Pu4S3OF4 [I-42m] by SevenNet-l3i5 (machine-learned potential) (remark: doubtful: the cell and its end members may not have kept one structure) → energy of mixing from PuOF and PuSF in the P4/nmm structure 91.07 meV/atom